Calculations on CrB-type TaB (+0.8% equibiaxial strain in (001)) with r²SCAN yield an average DOS within approximately ±0.2 eV of the Fermi level of 0.209 states/eV per atom, an average electron speed at the Fermi level of 6.660 10⁵ m/s, an energy relative to the unstrained structure of 2.749 meV/atom and an average in-plane stress (σxx + σyy)/2 (tensile > 0) of 4.759 GPa.
With HISS, we obtain for Mg5PdZn (P4/mmm) an average DOS within approximately ±0.2 eV of the Fermi level of 0.302 states/eV per atom.
With MS-PBEl, we obtain for BAl4PSb4 (R3m) an average DOS within approximately ±0.2 eV of the Fermi level of 0.026 states/eV per atom.
With HSE06, we obtain for Ti2TaAl3 (Pmmm) an average DOS within approximately ±0.2 eV of the Fermi level of 0.434 states/eV per atom, a G_VRH of 86.64 GPa, a Young's modulus (Voigt–Reuss–Hill average) of 214.4 GPa, a VRH Poisson's ratio of 0.237, a longitudinal wave velocity of the polycrystalline aggregate of 6.417 km/s and a polycrystalline transverse sound velocity of 3.765 km/s.
Calculations on TiRh2Pd (P4/mmm) with WC yield an average DOS within approximately ±0.2 eV of the Fermi level of 0.784 states/eV per atom and an average electron speed at the Fermi level of 4.072 10⁵ m/s.
With HSE06, we obtain for CoSi (Immm) an average DOS within approximately ±0.2 eV of the Fermi level of 0.203 states/eV per atom and an average electron speed at the Fermi level of 5.132 10⁵ m/s.
Calculations on VAu7 (Fm-3m) (in the unit cell of VRh7) with GGA-PBEsol yield an average DOS within approximately ±0.2 eV of the Fermi level of 0.589 states/eV per atom, an electron spin polarization in an energy window around EF of 35.78 % and a highest spin moment of any atom of 2.438 Bohr magnetons.
With r²SCAN, we obtain for Y2Rh3Cu (R-3m) an average DOS within approximately ±0.2 eV of the Fermi level of 0.721 states/eV per atom, a Drude ħω_p (rms average over x, y and z) of 4.038 eV, an ab-plane unscreened plasma frequency of 4.026 eV, a ħω_p,c of 4.062 eV, an orientationally averaged ρλ figure of merit of 12.18 10⁻¹⁶ Ω m² and a ρ0λ within the basal plane of 12.11 10⁻¹⁶ Ω m².
Calculations on Rb2ZnF6 (Fm-3m) with HISS (remark: doubtful: a missing or small moment may come from starting with too little spin, or none) yield an average DOS within approximately ±0.2 eV of the Fermi level of 1.024 states/eV per atom.
With GGA-PBEsol, we obtain for VCuNi (P-6m2) (in the unit cell of VPtNi) an average DOS within approximately ±0.2 eV of the Fermi level of 0.990 states/eV per atom and an average electron speed at the Fermi level of 2.665 10⁵ m/s.
Calculations on B32 LiAl with HSE12 (remark: doubtful: the k-mesh, or the interpolation on it, may be too coarse) yield an average DOS within approximately ±0.2 eV of the Fermi level of 0.100 states/eV per atom.
Calculations on HfSnS2Te2 (P3m1) with HSE12s yield an average DOS within approximately ±0.2 eV of the Fermi level of 0.126 states/eV per atom.
With rev-vdW-DF2, we obtain for CaLaRu2Sn2 (P4mm) (+4.5% biaxial strain in the (001) plane, other dimensions held) an average DOS within approximately ±0.2 eV of the Fermi level of 0.641 states/eV per atom, an energy relative to the unstrained structure of 53.69 meV/atom and an average in-plane stress (σxx + σyy)/2 (tensile > 0) of 7.015 GPa.
Calculations on Ni3Pb (Pm-3m) (in the unit cell of Pt3Pb) with HSE06 yield an average DOS within approximately ±0.2 eV of the Fermi level of 0.232 states/eV per atom, an electron spin polarization in an energy window around EF of 42.84 % and a highest spin moment of any atom of 0.775 Bohr magnetons.
Calculations on V6InSb (Pm-3) with LDA yield an average DOS within approximately ±0.2 eV of the Fermi level of 1.595 states/eV per atom.
Calculations on ZrPtPd2 (Cmcm) with SOGGA yield an average DOS within approximately ±0.2 eV of the Fermi level of 0.265 states/eV per atom.
Calculations on Nb2Ru2CN (Pm) (in the unit cell of Mo2Ru2CN) with vdW-DF2 yield an average DOS within approximately ±0.2 eV of the Fermi level of 0.810 states/eV per atom.
Calculations on LaY2Ga (Pmm2) with HISS+SOC yield an average DOS within approximately ±0.2 eV of the Fermi level of 1.018 states/eV per atom and an average electron speed at the Fermi level of 2.436 10⁵ m/s.
With GGA-PBEsol, we obtain for AgTlGeH6 (P312) an average DOS within approximately ±0.2 eV of the Fermi level of 0.110 states/eV per atom, an elastic modulus C11 of 47.83 GPa, an elastic modulus C12 of 43.08 GPa, an elastic modulus C13 of 21.17 GPa, an elastic modulus C33 of 21.18 GPa and an elastic modulus C44 of 14.38 GPa.
With r²SCAN, we obtain for Ca2Zn3Al (Cm) an average DOS within approximately ±0.2 eV of the Fermi level of 0.416 states/eV per atom, a Drude ħω_p (rms average over x, y and z) of 4.200 eV and an orientationally averaged ρλ figure of merit of 18.86 10⁻¹⁶ Ω m².
With GGA-PBEsol, we obtain for MgAuCuGa (F-43m) an average DOS within approximately ±0.2 eV of the Fermi level of 0.224 states/eV per atom, an average electron speed at the Fermi level of 12.41 10⁵ m/s, a G_VRH of 16.22 GPa, a Young's modulus (Voigt–Reuss–Hill average) of 46.29 GPa, an elastic modulus C11 of 107.8 GPa and an elastic modulus C12 of 104.6 GPa.
With OFR2, we obtain for ZrRu2Si2 (I4/mmm) (in the unit cell of ZrNi2Si2) an average DOS within approximately ±0.2 eV of the Fermi level of 0.640 states/eV per atom.
With LDA, we obtain for Zn3ScS4 (Cmmm) an average DOS within approximately ±0.2 eV of the Fermi level of 0.358 states/eV per atom.
Calculations on CaZnIn5 (P4/mmm) with HSE06 yield an average DOS within approximately ±0.2 eV of the Fermi level of 0.339 states/eV per atom.